Computed values

1. non-crystalline In–Ga–Zn oxide with [In]:[Ga]:[Zn] = 4:1:1, O atom (of those within 4 Å) whose 1s level changes most at an O vacancy (charge 0): HSE06 on r2SCAN geometries (remark: such values missed their lab check; a learned potential made the glass; some sites may ionize in a larger cell; some sites aren't minima in HSE06; some sites include a lasting rearrangement of the glass) ¹⁷O NMR quadrupolar coupling magnitude abs(C_Q), averaged over 12 sites 3.72 MHz, 12-site minimum of the magnitude of C_Q = eQV_zz/h for O-17 1.13 MHz, highest absolute value of C_Q(¹⁷O) across 12 sites 5.94 MHz, ¹⁷O NQCC (C_Q) magnitude scatter (1σ, N = 12 sites) 1.50 MHz